Simulation summary

Ba2As (Cmc2_1, no. 36) by r2SCAN+rVV10 => electron density of states mass 1.0 m_e, effective density of conduction states at 300 K 2.7e+19 per cm³, distance to the next conduction band of its spin 0.36 eV, hole mass 2.1 m_e, hole density of states mass 3.4 m_e, effective density of valence states at 300 K 1.6e+20 per cm³
Sn3In2S7 (P2_1/m, no. 11) by r2SCAN meta-GGA => electron density of states mass 1.5 m_e, effective density of conduction states at 300 K 4.4e+19 per cm³, distance to the next conduction band 0.00 eV, hole mass 0.94 m_e, hole density of states mass 1.4 m_e, effective density of valence states at 300 K 4.1e+19 per cm³